Computed values

When a Zn atom (bonded to 3 O and 1 H; to 4 O without the defect; 1.80 Å from the defect) at interstitial H (charge -1; as H on metal; nearest metals Zn at 1.6 Å, Zn at 1.8 Å, Zn at 3.3 Å, Ga at 3.4 Å and Ga at 3.7 Å) in amorphous InGaZnO4 of low density (5.24 g/cm³) is calculated with r²SCAN (remark: such values missed their lab check; a learned potential made the glass; usually not the lowest form at this charge), the ⁶⁷Zn quadrupolar coupling constant C_Q is -23.4 MHz and the electric field gradient asymmetry parameter is 0.53.

We ran r²SCAN on a Zn atom (bonded to 4 O; 3.80 Å from the defect) at interstitial H (charge -1; as H on metal; nearest metals Zn at 1.7 Å, Zn at 1.8 Å, In at 2.6 Å, In at 2.9 Å and Ga at 3.0 Å) in amorphous In-Ga-Zn-O (In:Ga:Zn = 5:1:6) (remark: such values missed their lab check; a learned potential made the glass; usually not the lowest form at this charge) and found that its ⁶⁷Zn quadrupolar coupling constant C_Q is 18.2 MHz and its electric field gradient asymmetry parameter is 0.49.

When a Zn atom (bonded to 4 O; 3.79 Å from the defect) at an O vacancy (charge +2; the missing O was bonded to 1 In and 2 Ga; nearest metals In at 2.2 Å, Ga at 3.0 Å, Ga at 3.0 Å, Zn at 3.1 Å and Ga at 3.4 Å) in amorphous In-Ga-Zn-O (In:Ga:Zn = 1:1:2) is calculated with LAK on r2SCAN geometries (remark: such values missed their lab check; a learned potential made the glass), the ⁶⁷Zn quadrupolar coupling constant C_Q is -24.9 MHz.

We ran LAK on r2SCAN geometries on a Zn atom (bonded to 4 O; 3.74 Å from the defect) at an O vacancy (charge +2; the missing O was bonded to 2 Ga and 2 Zn; nearest metals Zn at 1.6 Å, Zn at 2.1 Å, Ga at 2.4 Å, Ga at 2.9 Å and Zn at 3.1 Å) in amorphous Ga-Zn-O with Ga:Zn = 1:2 (remark: such values missed their lab check; a learned potential made the glass; includes a lasting rearrangement of the glass) and found that its ⁶⁷Zn quadrupolar coupling constant C_Q is 24.2 MHz.

We ran LAK on r2SCAN geometries on a Zn atom (bonded to 4 O; 3.64 Å from the defect) at an O vacancy (charge 0; the missing O was bonded to 2 In and 2 Ga; nearest metals Ga at 1.5 Å, Ga at 1.9 Å, In at 2.4 Å, In at 2.5 Å and Zn at 3.5 Å) in amorphous In-Ga-Zn-O (In:Ga:Zn = 4:2:3) (remark: such values missed their lab check; a learned potential made the glass; it may ionize in a larger cell) and found that its ⁶⁷Zn quadrupolar coupling constant C_Q is -24.7 MHz.

We ran HSE06 on r2SCAN geometries on a Zn atom (bonded to 4 O; 3.79 Å from the defect) at an O vacancy holding one H (charge -1; as H on metal; the missing O was bonded to 1 In and 3 Zn; nearest metals Zn at 2.0 Å, Zn at 2.1 Å, Zn at 2.4 Å, In at 2.5 Å and Zn at 3.1 Å) in amorphous In-Zn-O with In:Zn = 1:3 (remark: such values missed their lab check; a learned potential made the glass; it may ionize in a larger cell; metals trap two of the electrons, and in HSE06 such forms are almost never as stable as charge +1; includes a lasting rearrangement of the glass) and found that its ⁶⁷Zn quadrupolar coupling constant C_Q is 14.2 MHz.

We ran HSE06 on r2SCAN geometries on a Zn atom (bonded to 4 O at 1.95 to 2.04 Å) in amorphous In-Zn-O with In:Zn = 1:1 (non-defective cell, melt-quench realization 3) (remark: such values missed their lab check; a learned potential made the glass) and found that its ⁶⁷Zn quadrupolar coupling constant C_Q is 17.4 MHz.

We ran HSE06 on r2SCAN geometries on a Zn atom (bonded to 4 O; 2.45 Å from the defect) at interstitial H (charge -1; as a hydroxyl; nearest metals Zn at 2.4 Å, Zn at 2.5 Å, Zn at 2.5 Å, Zn at 2.6 Å and Zn at 2.7 Å) in amorphous In-Zn-O with In:Zn = 1:5 (remark: such values missed their lab check; a learned potential made the glass; metals trap two of the electrons, and in HSE06 such forms are almost never as stable as charge +1; includes a lasting rearrangement of the glass) and found that its ⁶⁷Zn quadrupolar coupling constant C_Q is 36.9 MHz.

We ran LAK on r2SCAN geometries on a Zn atom (bonded to 5 O; to 4 O without the defect; 3.65 Å from the defect) at an O vacancy holding two H (charge 0; as two H on metals; the missing O was bonded to 2 Ga and 1 Zn; nearest metals Zn at 1.9 Å, Ga at 1.9 Å, Ga at 2.1 Å, Ga at 3.0 Å and Ga at 3.1 Å) in amorphous In-Ga-Zn oxide (In:Ga:Zn = 1:1:4) (remark: such values missed their lab check; a learned potential made the glass; includes a lasting rearrangement of the glass; the sign means little, as η is near 1) and found that its ⁶⁷Zn quadrupolar coupling constant C_Q is 12.2 MHz.

When a Zn atom (bonded to 4 O at 1.92 to 2.02 Å) in amorphous In-Ga-Zn oxide (In:Ga:Zn = 1:3:2) (defect-free, quenched sample 3) is calculated with HSE06 on r2SCAN geometries (remark: such values missed their lab check; a learned potential made the glass; the sign means little, as η is near 1), the ⁶⁷Zn quadrupolar coupling constant C_Q is -14.9 MHz.

When a Zn atom (bonded to 5 O at 1.85 to 2.49 Å) in amorphous In-Ga-Zn oxide (In:Ga:Zn = 2:1:1) (defect-free, quenched sample 7) is calculated with r²SCAN (remark: such values missed their lab check; a learned potential made the glass), the ⁶⁷Zn quadrupolar coupling constant C_Q is -36.3 MHz and the electric field gradient asymmetry parameter is 0.59.

We ran LAK on r2SCAN geometries on a Zn atom (bonded to 4 O; 2.96 Å from the defect) at an O vacancy (charge +2; the missing O was bonded to 1 Ga and 3 Zn; nearest metals Zn at 1.9 Å, Zn at 2.4 Å, Ga at 2.8 Å, Zn at 3.0 Å and Zn at 3.1 Å) in amorphous In-Ga-Zn-O (In:Ga:Zn = 1:3:6) (remark: such values missed their lab check; a learned potential made the glass) and found that its ⁶⁷Zn quadrupolar coupling constant C_Q is 33.8 MHz.